Simulation summary

Q: What does HSE06 give for BiCdCl<sub>6</sub>K (P312)?
A: The lowest optical phonon at the zone centre (negative if imaginary) is 40.11 cm⁻¹.

Q: What does r2SCAN+rVV10 give for Au<sub>2</sub>Br<sub>6</sub>Ru (R-3)?
A: The lowest optical phonon at the zone centre (negative if imaginary) is -43.80 cm⁻¹.

Q: What does PBEsol give for CdNiRhSn (F-43m)?
A: The lowest optical phonon at the zone centre (negative if imaginary) is 112.9 cm⁻¹.

Q: What does PBEsol give for Al<sub>3</sub>Cu<sub>2</sub>Ti (P4/mmm)?
A: The lowest optical phonon at the zone centre (negative if imaginary) is 115.2 cm⁻¹, the resistivity from phonons at 300 K (in the basal plane) is 19.48 μΩ cm, the resistivity from phonons at 300 K (along c) is 19.76 μΩ cm, the electron-phonon coupling constant λ is 0.370 and the electrons' mean free path at 300 K is 7.120 nm.

Q: What does PBEsol give for AcLi<sub>2</sub>NaP<sub>2</sub> (P-3m1) (-1.5% (0001) biaxial strain)?
A: The lowest optical phonon at the zone centre (negative if imaginary) is 104.6 cm⁻¹.

Q: What does optB88-vdW give for GeO (Pmn2<sub>1</sub>)?
A: The lowest optical phonon at the zone centre (negative if imaginary) is 113.4 cm⁻¹.

Q: What does PBEsol give for Hf<sub>2</sub>PZr<sub>2</sub> (P-3m1)?
A: The lowest optical phonon at the zone centre (negative if imaginary) is 62.31 cm⁻¹.

Task: estimate the PBEsol result for GeHf<sub>2</sub> (I4/mcm) (-2% (001) biaxial strain).
Answer: lowest optical phonon at the zone centre (negative if imaginary) 95.72 cm⁻¹

Task: estimate the r²SCAN result for B<sub>2</sub>CoMo<sub>2</sub> (Immm).
Answer: lowest optical phonon at the zone centre (negative if imaginary) 220.6 cm⁻¹

Q: What does r²SCAN give for BiO<sub>12</sub>Y<sub>6</sub> (R-3) (uniaxially strained by -1.6% along [0001])?
A: The lowest optical phonon at the zone centre (negative if imaginary) is 126.7 cm⁻¹.

Q: What does PBEsol give for B11 TiAg (P4/nmm)?
A: The lowest optical phonon at the zone centre (negative if imaginary) is 97.66 cm⁻¹.

Q: What does HSE12 give for LaS<sub>4</sub>Sc<sub>3</sub> (Pm-3m) (+0.75% (001) biaxial strain)?
A: The lowest optical phonon at the zone centre (negative if imaginary) is 94.16 cm⁻¹.